DFT results

crystal & symmetry & system & functional & remark & result \\
\hline
monoclinic zirconium(IV) oxide & - & Al$_{\mathrm{Zr}}$–Sr$_{\mathrm{Zr}}$ center & HSE06 hybrid DFT & - & metastable transition level above valence band (-2/-3) 1.86 eV; metastable transition level below conduction band (-2/-3) 3.35 eV \\
alpha-zinc pyrovanadate & C2/c, no. 15 & Zn$_{\mathrm{V}}$ & r²SCAN with HSE06 band edges & further charges may be stable & zero phonon line (hole capture at charge -2) 2.15 eV; relaxation energy (hole capture at charge -2) 0.98 eV; emission peak if radiative (hole capture at charge -2) 1.17 eV; emission width at 300 K (hole capture at charge -2) 0.55 eV \\
CuBSe2 & Pna21 & Se vacancy, site 4a at 0.11 0.14 0.61, in the growth that favours it most & r²SCAN with HSE06 band edges & further charges may be stable & formation energy with Fermi level in mid gap 1.64 eV \\
2H-tungsten(IV) sulfide & P6$_{3}$/mmc, no. 194 & Al$_{\mathrm{W}}$ & r²SCAN+rVV10 with HSE06 band edges & further charges may be stable & transition level above valence band (0/-1) 0.38 eV; transition level below conduction band (0/-1) 1.20 eV \\